| Formula | Space group | System | Functional | Remark | Result |
|---|---|---|---|---|---|
| Pt2GeBi | Pbcm | - | DFT (PBEsol) | - | density of states within about 0.4 eV of the Fermi level 0.453 states/eV per atom; shear modulus (Hill average) 30.61 GPa; Young's modulus (Hill average) 85.19 GPa; Poisson's ratio (Hill average) 0.392; longitudinal speed of sound in a polycrystal 3.469 km/s; transverse speed of sound in a polycrystal 1.464 km/s |
| MnNi₄Si₆ | #121 | - | WC | - | density of states within about 0.4 eV of the Fermi level 0.394 states/eV per atom; spin polarisation near the Fermi level -14.41 %; largest spin moment on one atom 3.504 μB |
| ordered Sr₀.₅Ca₀.₅N₂ | #5 | Ba on the Ca site (Ba_Ca), doped with 25% barium | WC | - | density of states within about 0.4 eV of the Fermi level 0.464 states/eV per atom |
| Zr₃TaSe₇Te | #8 | neutral Zr self-interstitial (Zrᵢ), 36 atoms per supercell | BEEF-vdW | - | density of states within about 0.4 eV of the Fermi level 0.358 states/eV per atom |
| Ni5Sn7 | I4mm | Bi substituting for Sn (site 3 of 3), 1 in 21 | DFT-LDA | - | density of states within about 0.4 eV of the Fermi level 0.477 states/eV per atom |
| YScPt4Al2 | P-6m2 | neutral Al vacancy, 32-atom cell | SG4 | - | density of states within about 0.4 eV of the Fermi level 0.493 states/eV per atom |
| NiCuAl₂ | #225 | Fe on the Al site (Fe_Al), substitution level 1/16 | DFT (r2SCAN) | - | density of states within about 0.4 eV of the Fermi level 0.286 states/eV per atom; spin polarisation near the Fermi level -12.13 %; net spin moment of the cell 3.498 μB; largest spin moment on one atom 3.004 μB |
| C15 TaCr₂ | - | Ir on the Cr site (Ir_Cr), substitution level 1/16 | HSEsol | - | density of states within about 0.4 eV of the Fermi level 0.716 states/eV per atom |
| Nb₂AuC | #194 | B on the C site (B_C), substitution level 1/8 | DFT-LDA | - | density of states within about 0.4 eV of the Fermi level 0.580 states/eV per atom |
| TaIrSi | #62 | - | vdW-DF-C09 | - | density of states within about 0.4 eV of the Fermi level 0.314 states/eV per atom |
| NbFeB₄ | #191 | neutral Fe monovacancy (V_Fe), 24 atoms per supercell | HSEsol | - | density of states within about 0.4 eV of the Fermi level 0.208 states/eV per atom |
| famatinite (Cu₃SbS₄) | - | Sn on the S site (Sn_S), doped with 25% tin | DFT (r2SCAN) | - | density of states within about 0.4 eV of the Fermi level 0.353 states/eV per atom |
| PdPtNi₂GeTi | #99 | - | optPBE-vdW | doubtful: the average over energy may be far from the value at the Fermi level itself, and can even change the other way | density of states within about 0.4 eV of the Fermi level 0.517 states/eV per atom |
| Zr₃Rh₂PdAlIn₂ | #38 | - | DFT (PBEsol) | - | density of states within about 0.4 eV of the Fermi level 0.506 states/eV per atom; highest zone-centre vibration of the computed cell 332.9 cm⁻¹; energy of mixing from Zr3Rh2PdAl3 and Zr3Rh2PdIn3 in the P-62m structure -8.832 meV/atom |
| LaScAu₄In₂ | #166 | - | hybrid DFT (HSE06) | - | density of states within about 0.4 eV of the Fermi level 0.370 states/eV per atom |
| Lu₂Sc₄Al₂N | #139 | - | DFT (r2SCAN) | - | density of states within about 0.4 eV of the Fermi level 0.816 states/eV per atom; shear modulus (Hill average) 53.97 GPa; Young's modulus (Hill average) 132.1 GPa; energy of mixing from Sc6Al2N and Lu6Al2N in the Fm-3m structure 5.151 meV/atom; Poisson's ratio (Hill average) 0.224; longitudinal speed of sound in a polycrystal 5.283 km/s |